Calculated properties

Crystal, Space group, Method, Result
rhombohedral Mg2CoCr3S8, #166, r2SCAN meta-GGA, 3d orbital population per Co atom (occupied states) 7.6; occupied Co 3d band centre relative to the VBM -1.31 eV; 3d orbital population per Cr atom (occupied states) 4.7; occupied Cr 3d band centre relative to the VBM -1.84 eV; 3p orbital population per S atom (occupied states) 4.9; occupied S 3p band centre relative to the VBM -2.74 eV
orthorhombic KSr2PuO5, #71, r²SCAN+U, 3p orbital population per K atom (occupied states) 6.0; occupied K 3p band centre relative to the VBM -13.21 eV; 6d orbital population per Pu atom (occupied states) 1.6; occupied Pu 6d band centre relative to the VBM -3.01 eV; 5f orbital population per Pu atom (occupied states) 4.7; occupied Pu 5f band centre relative to the VBM -1.42 eV
orthorhombic ZrNb2As, #63, r2SCAN meta-GGA, 4d orbital population per Zr atom (occupied states) 3.0; EF-referenced center of mass of the occupied Zr 4d partial DOS -1.74 eV; 4d orbital population per Nb atom (occupied states) 4.3; EF-referenced center of mass of the occupied Nb 4d partial DOS -1.95 eV; 4s orbital population per As atom (occupied states) 1.4; EF-referenced center of mass of the occupied As 4s partial DOS -12.24 eV
Bi2Fe4O9, Pbam, r²SCAN+U, 2p orbital population per O atom (occupied states) 5.1; occupied O 2p band centre relative to the VBM -2.68 eV